{"compound": "zinc-blende ZnS", "space_group": "F-43m", "system": "Ti on the Zn site (Ti_{Zn})", "method": "r2SCAN with HSE06 band edges", "remark": "this method missed its lab check on levels", "zero-phonon line for hole capture in charge state 0 [eV]": 1.95, "lattice relaxation energy for hole capture by the 0 charge state [eV]": 0.39, "mean phonon energy Eph for capture of a hole by the 0 charge state [meV]": 36, "HR factor S, lower limit (h⁺ capture, charge state 0)": 10.8, "classical energy barrier for hole capture by multiphonon emission at charge 0 [eV]": 1.54, "emission bandwidth at 300 K for hole capture by a center of charge 0 [eV]": 0.36}